Computed values

* trigonal InPa2S6 (P-3, trigonal), (21-30)-oriented surface: r²SCAN+rVV10 surface energy γ 0.68 J m⁻²
* CoIr (I41/amd), (213) surface: r²SCAN surface energy γ 2.37 J m⁻²
* rhombohedral Co3AlTiO8 (R-3m, rhombohedral), (01-15)-oriented surface, spin polarization neglected: r²SCAN (remark: may be polar) surface energy γ 1.41 J m⁻²
* cubic Cr3FeNiSiC (F-43m, cubic), (311)-oriented surface: r²SCAN surface energy γ 2.47 J m⁻²
* tetragonal K2MnV2O7 (P-42_1m, tetragonal), (201)-oriented surface: r²SCAN+U (remark: perhaps lowered by a distortion) surface energy γ 0.54 J m⁻²
* orthorhombic Sc3Co4Pd2In2Sn (Immm, orthorhombic), (100)-oriented surface: r²SCAN+rVV10 surface energy γ 1.74 J m⁻²
* rhombohedral Hf3O (R-3c, rhombohedral), (11-23)-oriented surface: PBEsol surface energy γ 2.01 J m⁻²
* orthorhombic CsFeO2 (Pnma, orthorhombic), (011)-oriented surface: r²SCAN+U surface energy γ 0.80 J m⁻²
* rhombohedral Sr3N2 (strontium nitride) (R-3c, rhombohedral), (01-12)-oriented surface: r²SCAN surface energy γ 0.67 J m⁻²
* cubic Ba2BiInO6 (Fm-3m, cubic), (210)-oriented surface: r²SCAN surface energy γ 1.19 J m⁻²
* monoclinic CsAgI2 (C2/c, monoclinic), (100)-oriented surface: r²SCAN surface energy γ 0.11 J m⁻²
* tetragonal Fe5SiB2 (I4/mcm, tetragonal), (213)-oriented surface: r²SCAN surface energy γ 2.39 J m⁻²
* trigonal B2S (P-3m1, trigonal), (20-21)-oriented surface: r²SCAN surface energy γ 0.25 J m⁻²
* Ag2TaSbO6 (Imma), (211) surface: r²SCAN (remark: perhaps lowered by a distortion) surface energy γ 1.08 J m⁻²
* hexagonal lanthanum oxide (P-3m1, trigonal), (01-11)-oriented surface: r²SCAN surface energy γ 0.76 J m⁻²
* orthorhombic SbSI (antimony sulfoiodide) (Pnma, orthorhombic), (001)-oriented surface: r²SCAN surface energy γ 0.11 J m⁻²
* orthorhombic BaPd5Bi3 (Cmcm, orthorhombic), (130)-oriented surface: r²SCAN surface energy γ 0.71 J m⁻²
* rhombohedral CsCN (cesium cyanide) (R3m, rhombohedral), (01-12)-oriented surface: r²SCAN surface energy γ 0.15 J m⁻²
* tetragonal Tl2BaGeTe4 (I-42m, tetragonal), (100)-oriented surface: r²SCAN surface energy γ 0.22 J m⁻²
* L12 VPt3, (221)-oriented surface: r²SCAN surface energy γ 2.17 J m⁻²
* rhombohedral Li3In3Sn5 (R3m, rhombohedral), (11-20)-oriented surface: r²SCAN+rVV10 surface energy γ 0.69 J m⁻²
* tetragonal Li4Ca7LaNi4N8 (P-4, tetragonal), (102)-oriented surface: r²SCAN (remark: perhaps lowered by a distortion) surface energy γ 1.08 J m⁻²
* KSrTiOsO6 (F-43m), (100) surface: r²SCAN+U surface energy γ 1.23 J m⁻²
* Ta2NbMn3 (P-3m1), (11-20) surface, no spin: r²SCAN surface energy γ 3.19 J m⁻²
* cubic CsLiGe2 (Fd-3m, cubic), (100)-oriented surface: r²SCAN surface energy γ 0.32 J m⁻²
* β-diniobium carbide (P-31m, trigonal), (11-21)-oriented surface: r²SCAN surface energy γ 2.70 J m⁻²
* orthorhombic MoMn5C2 (Cmmm, orthorhombic), (100)-oriented surface: r²SCAN surface energy γ 1.23 J m⁻²
* tetragonal Ba2Zn4Mn2As2Te5 (I-4m2, tetragonal), (118)-oriented surface: r²SCAN+rVV10 (remark: perhaps lowered by a distortion) surface energy γ 0.78 J m⁻²
* rhombohedral As2TeSe2 (R-3m, rhombohedral), (10-14)-oriented surface: r²SCAN+D4 surface energy γ 0.24 J m⁻²
* trigonal NiPd4 (P-3m1, trigonal), (01-11)-oriented surface: r²SCAN surface energy γ 1.61 J m⁻²
* orthorhombic Ta3BC2 (Cmcm, orthorhombic), (010)-oriented surface: r²SCAN surface energy γ 1.57 J m⁻²
* trigonal Ti3NbMn6Al2 (P3m1, trigonal), (20-21)-oriented surface: r²SCAN surface energy γ 2.16 J m⁻²